crystal	symmetry	system	functional	surface energy per unit area [J/m²]
Sc2Ta2W3Re2	P-3m1	(10-11) facet	r2SCAN+rVV10	3.19
RaAcS2	R-3m	(10-14) facet	DFT-PBEsol	0.50